| crystal | symmetry | functional | density of states N(E) averaged over approximately EF ± 0.4 eV [states/eV per atom] | degree of spin polarisation around EF [%] | maximum local spin moment [μ_B] |
|---|---|---|---|---|---|
| SmCsS2 | P6_3/mmc, hexagonal | TM | 1.000 | 99.33 | 5.060 |